First-principles data

Compound	Case	Method	Remark	E(TS) − E(adsorbed reactants) [eV]
NH₂-terminated α-cristobalite SiO₂(101) at 4.9 NH₂ nm⁻²	etch step (*O)3SiF + HF(g) + H2O(g) → (*O)2SiF2 + *OH + H2O(g) (HF breaking the Si-O back bond, with H2O as the proton's relay), 1.63 nm² cell	r2SCAN+rVV10	this method missed its lab check on barriers; a proton is already shared or passed in the adsorbed state; other bonds change too; the surface is metastable, as it has a lower form	1.36